Simulation summary

Within r2SCAN, cubic ordered Sn₀.₂₅Si₀.₇₅C (P4̄3m, no. 215) (ε_[111] = +0.8%, uniaxial) is found to have an electron effective mass of 0.50 m_e.
Within PBEsol, Pb2CO3Br2 (P4/mbm) (at 7.5 GPa) is found to have an electron effective mass of 0.51 m_e.
Within PBE+D4, orthorhombic ordered In₀.₅Ga₀.₂₅Al₀.₂₅As (Pmm2, no. 25) (-2.4% biaxial strain in (100), no Poisson relaxation) is found to have an electron effective mass of 0.05 m_e.
tetragonal Sc₂GaN₃ (I4/mmm, no. 139) was studied in PBEsol, where its electron effective mass equals 0.23 m_e.
orthorhombic ordered CdS₀.₅Se₀.₅ (I2₁2₁2₁, no. 24) was studied in r2SCAN, where its electron effective mass equals 0.12 m_e.
CsAlH4 (Cmc21) was studied in LDA, where its electron effective mass equals 1.00 m_e.
rhombohedral Lu₃AsSe₃ (R3m, no. 160) was studied in r2SCAN, where its electron effective mass equals 0.55 m_e.
Within PBEsol, rhombohedral LuInGa₂O₆ (R3, no. 146) is found to have an electron effective mass of 0.26 m_e.
Within PBE, Sc3AlO6 (Cm) (-1.6% uniaxial strain along [010]) is found to have an electron effective mass of 1.59 m_e.
rhombohedral ScGa₂AlO₆ (R3̄, no. 148) (R3̄ ordered phase, 100% dissimilar pairs) was studied in LDA, where its electron effective mass equals 0.35 m_e.
tetragonal scandium arsenate (I4̄, no. 82) (with the lattice vectors of ScPO₄) was studied in PBEsol (remark: doubtful), where its electron effective mass equals 1.69 m_e.
monoclinic K₂La₂SiC₃O₁₂ (Pm, no. 6) ((001)-plane biaxial strain: +0.75%) was studied in PBEsol, where its electron effective mass equals 1.00 m_e.
Within r2SCAN, monoclinic ZrTiN₂O (Cc, no. 9) ((001)-plane biaxial strain: -3%) is found to have an electron effective mass of 1.13 m_e.
Zn3S2Se (P3m1) (+4.5% biaxial strain in the (0001) plane, other dimensions held) was studied in r2SCAN, where its electron effective mass equals 0.16 m_e.
Within PBE, KCuH2Te2 (Pm) is found to have an electron effective mass of 0.28 m_e.
Within PBEsol, hexagonal Ca₂PH (P6̄m2, no. 187) (pressurized to 6 GPa) is found to have an electron effective mass of 1.48 m_e.